RPBE ΔSCF on r²SCAN+rVV10 geometries run on clean C54-TiSi₂(001), C atom (bonded to 3 H and C, and to Ti of the surface; one of 2 alike) of intact adsorbed GaEt3, adsorbed at an areal density of 0.64/nm² (remark: not checked against measurements; the thin slab distorts; the surface is metastable, as it has a lower form; at best metastable, as a reacted form is lower) finished: ΔBE (C 1s, adsorbate-free surface WF added) vs. C bonded to 3 H and C in TEGa gas = -1.65 eV
r2SCAN meta-GGA run on amorphous In-Ga-O with In:Ga = 3:1, In atom (bonded to 5 O; 3.19 Å from the defect) at an O vacancy (charge +2; the missing O was bonded to 4 In; nearest metals In at 2.3 Å, In at 2.3 Å, In at 2.5 Å, In at 3.0 Å and In at 3.2 Å) (remark: not checked against measurements; a learned potential made the glass; includes a lasting rearrangement of the glass; without the cell's charged background, about 0.2 eV higher per unit of positive charge; with the core hole its sign may differ) finished: initial-state contribution to the In 1s binding energy shift from the average over In atoms in the defect-free film = 0.21 eV, initial-state contribution to the In 1s binding energy shift, referenced to the same atom with no defect present = 0.12 eV
r²SCAN+rVV10//rev-vdW-DF2 run on reaction BC* → B* + C* on Al/Ni-terminated NiAl(110) (remark: the same calculation in rev-vdW-DF2 missed its lab check; the saddle has no imaginary mode on a rigid slab) finished: transition-state energy relative to the adsorbed reactant = 1.45 eV
CCSD(T)//ωB97X-D3(BJ) run on gas-phase dissociation AlCp → Al + Cp (remark: not checked against measurements) finished: D_0 = 4.01 eV
rev-vdW-DF2 run on atomic F adsorbed on Rh(111) precovered with 15.9 Si per nm², 1.01 nm² cell finished: shortest F–Si bond length between adsorbate and surface = 1.62 Å
r²SCAN+rVV10 run on H-terminated Si₀.₅Ge₀.₅(100)-(2×1) with one H per dimer atom, etch step (*Si)SiF3 + HF(g) → *SiH + SiF4(g) (HF breaking the last Si-Si back bond; once the site has reacted with 2 HF), at the Si initially coordinated to three F (1.58, 1.59, 1.59 Å) and one Si (2.33 Å), cleavage of its 2.33 Å bond, 1.22 nm² surface cell (remark: this method missed its lab check on barriers; may include the relief of strain in an etched pit; one random arrangement of the alloy) finished: reverse barrier from the adsorbed products = 2.87 eV
r2SCAN meta-GGA run on a-InGaZnO₄ obtained at a quenching rate of 3 K ps⁻¹, In atom (bonded to 6 O; 3.56 Å from the defect) at an O vacancy holding one H (charge +1; as H on metal; the missing O was bonded to 1 In, 1 Ga and 2 Zn; nearest metals Ga at 1.9 Å, Zn at 2.1 Å, Zn at 2.5 Å, In at 2.6 Å and Ga at 3.5 Å) (remark: not checked against measurements; a learned potential made the glass; without the cell's charged background, about 0.2 eV higher per unit of positive charge; with the core hole its sign may differ) finished: initial-state contribution to the In 1s binding energy shift from the average over In atoms in the defect-free film = -0.45 eV, initial-state contribution to the In 1s binding energy shift, referenced to the same atom with no defect present = -0.06 eV
CCSD(T)//ωB97X-D3(BJ) run on gaseous Os(OH)2, name: dihydroxoosmium (remark: not checked against measurements; includes a large, rough spin-orbit shift; a ground state's spin is unsure) finished: vertical EA = 1.00 eV, adiabatic electron affinity = 1.60 eV
HISS run on O vacancy near the interface of ZrO₂/SiO₂ on the Si(001) substrate, 2.2 Å into the amorphous SiO2 from interface 1, the upper (001) face of Si against SiO2, at a site bonded to 2 Si, Fermi level at the VBM of Si, against O2 molecules (remark: one site in one model; not checked against measurements) finished: defect formation energy E_f for q = 0 = 5.91 eV
ωB97X-D3(BJ) run on gaseous WCl3Br, name: bromotrichlorotungsten finished: W–Cl distance (center to ligand) = 2.243 Å, R_W–Br = 2.383 Å, Br–W–Cl angle = 109 deg, Cl–W–Cl angle = 110 deg
r2SCAN meta-GGA run on ytterbium-doped zinc blende GaN, 33.3 at.% on the cation sublattice, fully relaxed Ga₃₂Yb₁₆N₄₈ supercell, one special quasi-random structure (remark: not checked against measurements) finished: lattice constant a = 4.715 Å
RPBE//rev-vdW-DF2 run on step NH₂* + O* → NH* + OH* on the Al-terminated (001) facet of the θ phase of CuAl₂ (remark: not checked against measurements) finished: surface reaction energy ΔE, each adsorbate in its own cell = 0.52 eV